DFT results

With r²SCAN, we obtain for an added Ru atom in a-As2Se3 (defect charge +2, E_F at mid-gap, mean over cells (lowest-energy site in each)) (remark: not checked against measurements; a learned potential made the glass; the guest binds to a flaw of the glass in some cells) a solution energy with respect to elemental bulk Ru of 0.66 eV and a dissolution energy with respect to a free Ru atom of -5.61 eV.
Calculations on substitutional silver on the scandium site in ScAl (Pm-3m) with r²SCAN (remark: not checked against measurements) yield an Ag impurity formation energy, referenced to bulk Ag and bulk Sc of 0.99 eV.
Calculations on an extra Fe atom in fluorosilicate glass (SiOF) with 7% F (charge 0, mean over cells' lowest sites) with r2SCAN+rVV10 on r2SCAN geometries (remark: not checked against measurements; the glass is a bond-switching model) yield a solution energy with respect to elemental bulk Fe of 3.50 eV and a dissolution energy with respect to a free Fe atom of -1.39 eV.
Calculations on one NO molecule in amorphous SiO2 of ordinary density, built by bond switching (at one cell's lowest site, centred 2.8 Å from the nearest atom of the undisturbed glass, closest contact N to O 2.82 Å) with rev-vdW-DF2 on r2SCAN+rVV10 geometries (remark: not checked against measurements; the glass is a bond-switching model; the search can miss sites where the gas takes an electron or reacts) yield a solution energy E_sol (gas-phase reference, negative = bound) of -0.26 eV.
With r2SCAN+rVV10 on r2SCAN geometries, we obtain for an interstitial Y in phosphosilicate glass, one P to every eight Si (for q = 0, averaged over cells with only the lowest-energy site of each counted) (remark: not checked against measurements; the glass is a bond-switching model) a solution energy with respect to elemental bulk Y of -2.36 eV and a dissolution energy with respect to a free Y atom of -6.69 eV.
Calculations on vanadium at an interstitial site in TaC (Fm-3m) with PBEsol on r2SCAN geometries (remark: not checked against measurements) yield a V defect formation energy (reference: elemental bulk V) of 7.80 eV.
Calculations on Pt on Si's site in NbSi2 (P6222) (rich limits set by the pure elements or spontaneous vacancies, ignoring other compounds) with RPBE on r2SCAN geometries (remark: not checked against measurements) yield a heat of solution of bulk platinum at the Nb-rich limit of -0.04 eV and a heat of solution of bulk platinum at the Si-rich limit of 0.75 eV.
With PBEsol on r2SCAN geometries, we obtain for an extra In atom in amorphous Ru80P20 (relaxed from the largest voids, mean over sites) (remark: not checked against measurements; a learned potential made the glass) a solution energy with respect to elemental bulk In of 1.29 eV.
Calculations on substitutional iron on the gold site in AuAl2 (Fm-3m) with r²SCAN (remark: not checked against measurements) yield a Fe impurity formation energy, referenced to bulk Fe and bulk Au of 1.51 eV.
Calculations on substitutional iron on the aluminum site in Ta2AlC (P6_3/mmc) with PBEsol on r2SCAN geometries (remark: not checked against measurements) yield a Fe impurity formation energy, referenced to bulk Fe and bulk Al of 1.27 eV.
Calculations on P trapped at a vacancy of V in VSi2 (P6222) (P next to 8 Si and 4 V, one Si atom moved from its own site to a site of V, including the vacancy's formation, P taken from PH3 with release of H2, removed V referred to the pure element) with r²SCAN (remark: not checked against measurements) yield a dissolution energy neglecting zero-point vibrations of 4.43 eV and an E_sol (with ZPE) of 4.25 eV.
Calculations on one N2 molecule in glassy Al3O3N (energetically preferred site in one glass model, centered 2.53 Å from the nearest atom of the unperturbed network, closest approach N–O at 2.59 Å) with rev-vdW-DF2 on r2SCAN+rVV10 geometries (remark: not checked against measurements; a learned potential made the glass; bonds of the glass change; for the intact gas, which may also react with the glass) yield a solution energy E_sol (gas-phase reference, negative = bound) of 1.18 eV.
Calculations on an added Ge atom in a-Ni55W45 (largest-void insertion with ionic relaxation, mean of the per-site values) with PBEsol on r2SCAN geometries (remark: not checked against measurements; a learned potential made the glass) yield a solution energy with respect to elemental bulk Ge of -0.35 eV.
Calculations on substitutional palladium on the niobium site in Nb4N3 (I4/mmm) (lowest-energy inequivalent site, rich limits bounded by the elemental phases or spontaneous vacancy formation, competing compounds not considered) with RPBE on r2SCAN geometries (remark: not checked against measurements) yield a heat of solution of bulk palladium at the Nb-rich limit of 2.30 eV and a heat of solution of bulk palladium at the N-rich limit of 0.93 eV.
Calculations on an extra Mg atom in amorphous Zn2SiO4 (charge +2, Fermi level at mid-gap, mean over cells' lowest sites) with r2SCAN+rVV10 on r2SCAN geometries (remark: not checked against measurements; a learned potential made the glass) yield a solution energy with respect to elemental bulk Mg of -4.31 eV and a dissolution energy with respect to a free Mg atom of -6.12 eV.
With r²SCAN, we obtain for substitutional tin on the carbon site in Ti2CN (I4_1/amd) (ordered phase of the alloy) (remark: not checked against measurements) a heat of solution of tin (references: bulk Sn, diamond-phase carbon) of 9.07 eV.
Calculations on substitutional aluminum on the silicon site in Ni2Si (Pnma) with optB86b-vdW on r2SCAN geometries (remark: not checked against measurements) yield an Al impurity formation energy, referenced to bulk Al and bulk Si of -0.07 eV.
With RPBE on r2SCAN geometries, we obtain for substitutional palladium on the iridium site in IrAl (Pm-3m) (remark: not checked against measurements) a Pd impurity formation energy, referenced to bulk Pd and bulk Ir of 0.41 eV.
With r²SCAN, we obtain for Cl bound to the Al vacancy in Ni2Al3 (P-3m1) (lowest of the inequivalent Al sites, Cl with 3 Al and 1 Ni neighbours, host Ni displaced from lattice sites, vacancy formation included, Cl from HCl releasing H2, removed Al to the pure element) (remark: not checked against measurements) a dissolution energy neglecting zero-point vibrations of 3.64 eV and an E_sol (with ZPE) of 3.63 eV.
Calculations on O bound to the Mo vacancy in MoSi2 (I4/mmm) (O coordination: 3 Si, incl. E_f(V_Mo) vs. elemental Mo, O source: O2 gas) with r2SCAN+rVV10 on rescaled r2SCAN geometries (remark: not checked against measurements; vacancy energies converge slowly with the cell's size in this crystal) yield a dissolution energy neglecting zero-point vibrations of 1.73 eV and a solution energy E_sol with r²SCAN ZPE of 1.76 eV.
Calculations on interstitial Y in amorphous SiBCN containing 8% H (defect charge +1, E_F at mid-gap, mean over cells (lowest-energy site in each)) with HSE06 on r2SCAN geometries (remark: not checked against measurements; the glass is a bond-switching model; the guest binds to a flaw of the glass in some cells; the glass settled further in some cells) yield a dissolution energy with respect to a free Y atom of -7.64 eV.
Calculations on sp²-bonded amorphous BN with a single Mo interstitial (for q = 0, averaged over cells with only the lowest-energy site of each counted) with PBEsol on r2SCAN geometries (remark: not checked against measurements; the glass is a bond-switching model; an electronic state is unsure; the glass settled further in some cells) yield a solution energy with respect to elemental bulk Mo of 2.53 eV and a dissolution energy with respect to a free Mo atom of -4.59 eV.
Calculations on a substitutional molybdenum atom in W (Pm-3n) (lowest-energy inequivalent site) with RPBE on r2SCAN geometries (remark: not checked against measurements) yield a Mo defect formation energy (reference: elemental bulk Mo) of 0.06 eV.
Calculations on the Rh interstitial defect in hydrogenated amorphous silicon nitride with excess Si (SiN:H, 13 at.% H) (defect charge +3, E_F at mid-gap, mean over cells (lowest-energy site in each)) with DD-PBE0 on r2SCAN geometries (remark: not checked against measurements; the glass is a bond-switching model) yield a dissolution energy with respect to a free Rh atom of -0.35 eV.